Computed values

* ZrSi5C6 (R3): PET-OMAD-S (machine-learned potential) lowest optical phonon at the zone centre (negative if imaginary) 146.9 cm⁻¹
* ScBiO2S (I4mm): MACE-MPA-0+D3(BJ) (machine-learned potential) lowest optical phonon at the zone centre (negative if imaginary) 74.68 cm⁻¹
* VCoSi (F-43m), +3% uniaxial strain along [001], other dimensions held: PET-OMat-S+D3(BJ) (machine-learned potential) lowest optical phonon at the zone centre (negative if imaginary) 285.6 cm⁻¹
* ordered Si0.5Ge0.5 (P-6m2), -1.5% (10-10) biaxial strain, out-of-plane dimension fixed: PET-OMat-S (machine-learned potential) lowest optical phonon at the zone centre (negative if imaginary) 69.70 cm⁻¹